DFT results

Task: estimate the RPBE ΔSCF on r²SCAN+rVV10 geometries result for a Nb atom (in Cl2Nb; bonded to 2 Cl, and to 4 W of the surface) of reacted NbCl5 (split into Cl2Nb (on W) and 3 × Cl (on W)) on pristine W(110) (coverage 0.88 per nm²) (remark: its lab check passed, but had no case like this; its calibration, in a metal, may not carry over; other products may be lower; less sure for a transition metal in a compound).
Answer: Nb 3d5/2 binding energy (referenced to the Fermi level, calibrated to one measured line) 203.24 eV